ordered BaSe₀.₅Te₀.₅ in R3m, no. 160 by DFT-PBEsol → energy relative to the R-3m structure 79.81 meV/atom
ordered Sr₀.₅Ca₀.₅O in I4₁/amd, no. 141 by revTPSS → energy relative to the R-3m structure 6.77 meV/atom
ordered MgS₀.₅Se₀.₅ in I4̄2d, no. 122 by PET-OMat-S (machine-learned potential) → energy relative to the R-3m structure -10.88 meV/atom
AgAlS₂ in R3m, no. 160 by SCAN (remark: doubtful: it includes the strain energy of another functional's geometry) → energy relative to the R-3m structure 41.24 meV/atom
Al₂CO in I4̄2d, no. 122 by AM05 → energy relative to the R-3m structure 44.46 meV/atom
SiP in P6₃mc, no. 186 by PET-MAD-S 1.6 (machine-learned potential) (remark: doubtful: it includes the strain energy of another functional's geometry) → energy relative to the R-3m structure 274.3 meV/atom
Sr2SeTe in R3m by DFT-PBEsol → energy relative to the R-3m structure 68.05 meV/atom
Bi₂Te₃ in C2/m, no. 12 by HSE06+D3(BJ) (remark: doubtful: it includes the strain energy of another functional's geometry) → energy relative to the R-3m structure 67.53 meV/atom
Sb2S2Te in R3m by PET-OMat-S (machine-learned potential) (remark: doubtful: it includes the strain energy of another functional's geometry) → energy relative to the R-3m structure -59.68 meV/atom
GaSe in P6₃/mmc, no. 194 by PET-OMat-S (machine-learned potential) (remark: doubtful: it includes the strain energy of another functional's geometry) → energy relative to the R-3m structure 268.7 meV/atom
BSe in P3̄m1, no. 164 by LDA (VWN) (remark: doubtful: it includes the strain energy of another functional's geometry) → energy relative to the R-3m structure 3.69 meV/atom
alpha-NaN₃ by DFT-r2SCAN → energy relative to the R-3m structure -1.73 meV/atom
ordered BaS₀.₅Te₀.₅ in R3m, no. 160 by DFT-r2SCAN → energy relative to the R-3m structure 60.90 meV/atom
MgHgS2 in Pmc21 by PBEsol+D3(BJ) (remark: doubtful: it includes the strain energy of another functional's geometry) → energy relative to the R-3m structure -46.33 meV/atom